DFT results

r2SCAN meta-GGA predicts that Sb-121 Moessbauer spectrometry of Ti₄Mo₂C₃Sb₃ in C2/c has a mean isomer shift against InSb of 0.29 mm/s. r2SCAN+rVV10 gives Sb-121 Moessbauer spectrometry of CuPt-ordered In₀.₅Ga₀.₅Sb a mean isomer shift against InSb of 0.51 mm/s. r2SCAN meta-GGA gives the 121Sb Mössbauer spectrum of Nd3Pd6Sb5 in Pmmn a mean isomer shift against InSb of 1.33 mm/s. r2SCAN meta-GGA predicts that Sb-121 Moessbauer spectrometry of Sr₂Pd₄GaSb₃ in P-4m2 has a mean isomer shift against InSb of 1.19 mm/s. r2SCAN meta-GGA predicts that the 121Sb Mössbauer spectrum of Sb2(HPO3)3 in P-1 has a mean isomer shift against InSb of -6.00 mm/s. r2SCAN meta-GGA gives Sb-121 Moessbauer spectrometry of BaNi₂Sb₂ in P2₁/m a mean isomer shift against InSb of 0.71 mm/s. r2SCAN meta-GGA gives Sb-121 Moessbauer spectrometry of NiCoSb₂S₂ in P2₁ a mean isomer shift against InSb of -1.77 mm/s. r2SCAN meta-GGA gives Sb-121 Moessbauer spectrometry of RhPd₂Sb₄ in C2/m a mean isomer shift against InSb of -0.60 mm/s. r2SCAN+rVV10 predicts that the 121Sb Mössbauer spectrum of SrSbSe3 in P212121 has a mean isomer shift against InSb of -5.69 mm/s. r2SCAN meta-GGA predicts that Sb-121 Moessbauer spectrometry of NiSb₃(PO₄)₆ in R3 has a mean isomer shift against InSb of 10.03 mm/s. r2SCAN+rVV10 gives Sb-121 Moessbauer spectrometry of Cd₃Tl₂Sb₃ in C2/m a mean isomer shift against InSb of -0.16 mm/s. r2SCAN meta-GGA predicts that Sb-121 Moessbauer spectrometry of Fe₃ZnSb₈ in P2/m has a mean isomer shift against InSb of -0.87 mm/s. r2SCAN meta-GGA predicts that the 121Sb Mössbauer spectrum of Cd2Sb2O7 in Imma has a mean isomer shift against InSb of 8.66 mm/s. r2SCAN+rVV10 predicts that Sb-121 Moessbauer spectrometry of BiSbTe₂ in P3m1 has a mean isomer shift against InSb of -5.18 mm/s. r2SCAN meta-GGA predicts that the 121Sb Mössbauer spectrum of Pt4SnSb3 in Pmm2 has a mean isomer shift against InSb of -0.46 mm/s. r2SCAN meta-GGA gives Sb-121 Moessbauer spectrometry of Sb₃O₄F in Cc a mean isomer shift against InSb of -3.93 mm/s. r2SCAN meta-GGA gives Sb-121 Moessbauer spectrometry of YRh₆Sb₄ in P-6m2 a mean isomer shift against InSb of 2.31 mm/s. r2SCAN+rVV10 predicts that Sb-121 Moessbauer spectrometry of Ba₂Al₂Sb₃ in C2/m has a mean isomer shift against InSb of 0.61 mm/s. r2SCAN meta-GGA gives the 121Sb Mössbauer spectrum of ZrTi2Pd4Sb4 in Pm a mean isomer shift against InSb of 1.66 mm/s. r2SCAN+rVV10 predicts that Sb-121 Moessbauer spectrometry of Pa₂InSb₃ in P-4m2 has a mean isomer shift against InSb of 0.66 mm/s. r2SCAN+rVV10 predicts that Sb-121 Moessbauer spectrometry of Sr₃Rh₂Sb₄ in C2/m has a mean isomer shift against InSb of 0.18 mm/s. r2SCAN meta-GGA predicts that Sb-121 Moessbauer spectrometry of Ti₄GeSb₇ in Pm has a mean isomer shift against InSb of -0.24 mm/s. r2SCAN+rVV10 gives Sb-121 Moessbauer spectrometry of Cs₄Sb₂Se₅ in Cm a mean isomer shift against InSb of -2.47 mm/s. r2SCAN+rVV10 predicts that Sb-121 Moessbauer spectrometry of Pu₂NiSb₄ in P-4m2 has a mean isomer shift against InSb of 0.05 mm/s. r2SCAN meta-GGA predicts that Sb-121 Moessbauer spectrometry of FePdSb₆ in C2/m has a mean isomer shift against InSb of -0.82 mm/s. r2SCAN+rVV10 gives Sb-121 Moessbauer spectrometry of Ca₈Sb₅S in I-4 a mean isomer shift against InSb of 1.26 mm/s. r2SCAN+rVV10 predicts that Sb-121 Moessbauer spectrometry of SnSb₃As in Cc has a mean isomer shift against InSb of -2.60 mm/s. r2SCAN+rVV10 gives Sb-121 Moessbauer spectrometry of Sr₂AgAuSb₂ in P-6m2 a mean isomer shift against InSb of 1.53 mm/s. r2SCAN meta-GGA gives the 121Sb Mössbauer spectrum of Ca2Sb2O7 in Imma a mean isomer shift against InSb of 8.47 mm/s. r2SCAN meta-GGA gives Sb-121 Moessbauer spectrometry of ScSb₂ in Pnma a mean isomer shift against InSb of -0.73 mm/s. r2SCAN+rVV10 predicts that Sb-121 Moessbauer spectrometry of CuSb₂Xe₄F₂₀ in I-4 has a mean isomer shift against InSb of 9.90 mm/s. r2SCAN+rVV10 predicts that the 121Sb Mössbauer spectrum of Ca5In4Sb5 in P4nc has a mean isomer shift against InSb of 0.37 mm/s.